According to MACE-MPA-0 (machine-learned potential), Cd4SnGeO8 in C2/m (+1% biaxial strain in the (010) plane) has an E<sub>strained</sub> − E<sub>unstrained</sub> of 1.645 meV/atom and a ⟨σ<sub>∥</sub>⟩ (tension positive) of 1.897 GPa. At the MACE-MPA-0 (machine-learned potential) level, zincblende BeTe (+1.5% uniaxial strain along [001]) shows an E<sub>strained</sub> − E<sub>unstrained</sub> of 1.070 meV/atom and a uniaxial stress (tension positive) of 1.009 GPa. According to r²SCAN, AlInWO6 in P312 (+1% biaxial strain in the (10-10) plane) has an E<sub>strained</sub> − E<sub>unstrained</sub> of 2.763 meV/atom and a ⟨σ<sub>∥</sub>⟩ (tension positive) of 4.176 GPa. According to r2SCAN+D4, moissanite-6H (SiC) (+1% biaxial strain in the (10-10) plane, other dimensions held) has an E<sub>strained</sub> − E<sub>unstrained</sub> of 3.805 meV/atom and a ⟨σ<sub>∥</sub>⟩ (tension positive) of 5.819 GPa. According to PET-MAD-S 1.6 (machine-learned potential), GeSe2 in I-42d (+3% biaxial strain in the (110) plane, other dimensions held) has an E<sub>strained</sub> − E<sub>unstrained</sub> of 8.218 meV/atom and a ⟨σ<sub>∥</sub>⟩ (tension positive) of 1.475 GPa. At the GGA-PBEsol level, Sc<sub>3</sub>Pd<sub>2</sub>Ni in P4/mmm, #123 (-3% uniaxial strain along [110]) (remark: doubtful) shows an E<sub>strained</sub> − E<sub>unstrained</sub> of 5.381 meV/atom. According to PET-OMat-S (machine-learned potential), In<sub>2</sub>PAs in R3m, #160 (+2% biaxial strain in the (0001) plane) has an E<sub>strained</sub> − E<sub>unstrained</sub> of 7.613 meV/atom and a ⟨σ<sub>∥</sub>⟩ (tension positive) of 2.129 GPa. According to PET-OMat-S (machine-learned potential), Ca2Mg2Au4AlGa in C222 (-3% biaxial strain in the (010) plane) has an E<sub>strained</sub> − E<sub>unstrained</sub> of 7.602 meV/atom and a ⟨σ<sub>∥</sub>⟩ (tension positive) of -1.924 GPa.